Compound  Space group  Method  Result
TaSiSb  P4/nmm  MACE-MPA-0 (machine-learned potential)  G<sub>H</sub> 99.25 GPa; E<sub>VRH</sub> 251.0 GPa; elastic stiffness c11 303.2 GPa; elastic stiffness c12 140.3 GPa; elastic stiffness c13 128.3 GPa; elastic stiffness c33 222.0 GPa
HfTiN<sub>2</sub>O  I4mm  r2SCAN meta-GGA  G<sub>H</sub> 46.02 GPa; E<sub>VRH</sub> 126.8 GPa; elastic stiffness c11 214.8 GPa; elastic stiffness c12 162.6 GPa; elastic stiffness c13 132.3 GPa
BaCuSi<sub>2</sub>P<sub>3</sub>  P2<sub>1</sub>/m  DFT (PBEsol)  G<sub>H</sub> 27.99 GPa; E<sub>VRH</sub> 69.86 GPa; ν<sub>VRH</sub> 0.248; polycrystalline longitudinal elastic wave velocity v<sub>l</sub> 4.574 km/s; polycrystalline transverse sound velocity 2.648 km/s
MgSiF<sub>6</sub>  Fm-3m  SevenNet-0 (machine-learned potential)  G<sub>H</sub> 44.30 GPa; E<sub>VRH</sub> 113.8 GPa; elastic stiffness c11 192.1 GPa; elastic stiffness c12 36.11 GPa; elastic stiffness c44 29.75 GPa; ν<sub>VRH</sub> 0.285
PdNiAgIn<sub>2</sub>  P3m1  MACE-MPA-0 (machine-learned potential)  G<sub>H</sub> 32.86 GPa; E<sub>VRH</sub> 87.51 GPa; elastic stiffness c11 130.2 GPa; elastic stiffness c12 75.37 GPa; elastic stiffness c13 50.90 GPa; elastic stiffness c33 164.2 GPa
AlBNP  Pmc2<sub>1</sub>  PET-OMAD-S (machine-learned potential)  G<sub>H</sub> 81.19 GPa; E<sub>VRH</sub> 208.2 GPa; ν<sub>VRH</sub> 0.282; polycrystalline longitudinal elastic wave velocity v<sub>l</sub> 9.464 km/s; polycrystalline transverse sound velocity 5.211 km/s; Debye temperature from elastic constants 766.2 K
Cs<sub>2</sub>HOCl  P2<sub>1</sub>/m  MACE-MPA-0 (machine-learned potential)  G<sub>H</sub> 5.63 GPa; E<sub>VRH</sub> 14.67 GPa; ν<sub>VRH</sub> 0.304; polycrystalline longitudinal elastic wave velocity v<sub>l</sub> 2.378 km/s; polycrystalline transverse sound velocity 1.261 km/s; Debye temperature from elastic constants 135.2 K
CaCdBi  I4/mmm  PET-OMAD-S (machine-learned potential)  G<sub>H</sub> 17.23 GPa; E<sub>VRH</sub> 45.51 GPa; elastic stiffness c11 64.82 GPa; elastic stiffness c12 42.97 GPa; elastic stiffness c13 20.76 GPa; elastic stiffness c33 82.36 GPa
MgHg<sub>5</sub>S<sub>3</sub>Se<sub>3</sub>  P3m1  DFT (PBEsol)  G<sub>H</sub> 14.46 GPa; E<sub>VRH</sub> 39.83 GPa; elastic stiffness c11 74.61 GPa; elastic stiffness c12 47.46 GPa; elastic stiffness c13 39.04 GPa; elastic stiffness c33 84.90 GPa
Sr<sub>4</sub>TiSnO<sub>8</sub>  C2/m  MACE-MPA-0 (machine-learned potential)  G<sub>H</sub> 60.13 GPa; E<sub>VRH</sub> 153.8 GPa; ω<sub>max</sub>(Γ) of the simulation cell 749.5 cm^-1; ν<sub>VRH</sub> 0.279; polycrystalline longitudinal elastic wave velocity v<sub>l</sub> 6.124 km/s; polycrystalline transverse sound velocity 3.389 km/s
L12 Ni<sub>3</sub>Sn  -  PET-OMAD-S (machine-learned potential)  G<sub>H</sub> 83.64 GPa; E<sub>VRH</sub> 216.2 GPa; elastic stiffness c11 259.3 GPa; elastic stiffness c12 131.1 GPa; elastic stiffness c44 99.94 GPa; ω<sub>max</sub>(Γ) of the simulation cell 274.0 cm^-1
tetragonal scheelite BiVO<sub>4</sub>  I4<sub>1</sub>/a  PET-OMAD-S (machine-learned potential)  G<sub>H</sub> 48.10 GPa; E<sub>VRH</sub> 128.6 GPa; elastic stiffness c11 199.6 GPa; elastic stiffness c12 116.2 GPa; elastic stiffness c13 93.48 GPa; elastic stiffness c33 178.8 GPa
In<sub>2</sub>Ga<sub>4</sub>AsP<sub>3</sub>BiSb  C2  PET-OMAD-S (machine-learned potential)  G<sub>H</sub> 25.53 GPa; E<sub>VRH</sub> 66.83 GPa; ω<sub>max</sub>(Γ) of the simulation cell 326.2 cm^-1; mixing enthalpy with respect to C2 In<sub>2</sub>Ga<sub>4</sub>AsP<sub>3</sub>Sb<sub>2</sub> and C2 In<sub>2</sub>Ga<sub>4</sub>AsP<sub>3</sub>Bi<sub>2</sub> 2.760 meV/atom; ν<sub>VRH</sub> 0.309; polycrystalline longitudinal elastic wave velocity v<sub>l</sub> 4.088 km/s
Sr5MgO6  C2/m  PET-MAD-S 1.6 (machine-learned potential)  G<sub>H</sub> 57.46 GPa; E<sub>VRH</sub> 143.7 GPa; ν<sub>VRH</sub> 0.250; polycrystalline longitudinal elastic wave velocity v<sub>l</sub> 5.958 km/s; polycrystalline transverse sound velocity 3.438 km/s; Debye temperature from elastic constants 452.0 K
SrBe2As2  I4/mmm  DFT (PBEsol)  G<sub>H</sub> 33.16 GPa; E<sub>VRH</sub> 85.27 GPa; elastic stiffness c11 162.3 GPa; elastic stiffness c12 10.95 GPa; elastic stiffness c13 33.90 GPa
CaLaS<sub>2</sub>  P4/mmm  PET-OMAD-S (machine-learned potential)  G<sub>H</sub> 37.89 GPa; E<sub>VRH</sub> 96.12 GPa; elastic stiffness c11 118.1 GPa; elastic stiffness c12 72.30 GPa; elastic stiffness c13 19.65 GPa; elastic stiffness c33 163.2 GPa
MgZnGeSe<sub>2</sub>S<sub>2</sub>  C2  r2SCAN meta-GGA  G<sub>H</sub> 23.10 GPa; E<sub>VRH</sub> 58.32 GPa; ω<sub>max</sub>(Γ) of the simulation cell 365.9 cm^-1; mixing enthalpy with respect to I-4 MgZnGeS<sub>4</sub> and I-4 MgZnGeSe<sub>4</sub> 5.756 meV/atom; ν<sub>VRH</sub> 0.262; polycrystalline longitudinal elastic wave velocity v<sub>l</sub> 4.294 km/s
Na<sub>2</sub>NiO<sub>2</sub>  P-3m1  DFT (PBEsol)  G<sub>H</sub> 9.85 GPa; E<sub>VRH</sub> 27.32 GPa; elastic stiffness c11 97.66 GPa; elastic stiffness c12 61.02 GPa; elastic stiffness c13 7.80 GPa; elastic stiffness c33 52.95 GPa
Ta<sub>3</sub>Mo<sub>2</sub>  R-3m  EAM (force field)  G<sub>H</sub> 87.35 GPa; E<sub>VRH</sub> 230.7 GPa; elastic stiffness c11 339.0 GPa; elastic stiffness c12 160.1 GPa; elastic stiffness c13 145.9 GPa; elastic stiffness c33 348.8 GPa
Li<sub>2</sub>YAlSe<sub>2</sub>S<sub>2</sub>  C2  DFT (PBEsol)  G<sub>H</sub> 10.54 GPa; E<sub>VRH</sub> 28.85 GPa; ν<sub>VRH</sub> 0.368; polycrystalline longitudinal elastic wave velocity v<sub>l</sub> 4.015 km/s; polycrystalline transverse sound velocity 1.834 km/s
Al4As3Sb  P-4m2  PET-OMAD-S (machine-learned potential)  G<sub>H</sub> 33.27 GPa; E<sub>VRH</sub> 84.52 GPa; elastic stiffness c11 110.4 GPa; elastic stiffness c12 26.66 GPa; elastic stiffness c13 46.68 GPa; elastic stiffness c33 91.27 GPa
Rb<sub>4</sub>AuI<sub>2</sub>Cl  P2/m  DFT (PBEsol)  G<sub>H</sub> 5.85 GPa; E<sub>VRH</sub> 15.09 GPa; ν<sub>VRH</sub> 0.290; polycrystalline longitudinal elastic wave velocity v<sub>l</sub> 2.221 km/s; polycrystalline transverse sound velocity 1.208 km/s
LaSeO<sub>3</sub>F  P-1  SevenNet-0 (machine-learned potential)  G<sub>H</sub> 15.18 GPa; E<sub>VRH</sub> 40.54 GPa; ν<sub>VRH</sub> 0.335; polycrystalline longitudinal elastic wave velocity v<sub>l</sub> 3.933 km/s; polycrystalline transverse sound velocity 1.958 km/s; Debye temperature from elastic constants 241.3 K
KLiS  P4/nmm  DFT (PBEsol)  G<sub>H</sub> 19.16 GPa; E<sub>VRH</sub> 47.53 GPa; elastic stiffness c11 61.95 GPa; elastic stiffness c12 12.19 GPa; elastic stiffness c13 20.32 GPa